Calculated properties

## InGaZnO4 (amorphous, quench rate = 3 K/ps), Zn atom (bonded to 4 O; 3.79 Å from the defect) at an O vacancy (charge +2; the missing O was bonded to 1 In and 2 Ga; nearest metals Ga at 2.2 Å, In at 2.5 Å, Ga at 2.7 Å, Ga at 3.2 Å and In at 3.7 Å)
DFT-r2SCAN results
remark: such values missed their lab check; a learned potential made the glass; includes a lasting rearrangement of the glass
electric quadrupole interaction constant C_Q(⁶⁷Zn): 9.2 MHz
quadrupolar asymmetry: 0.51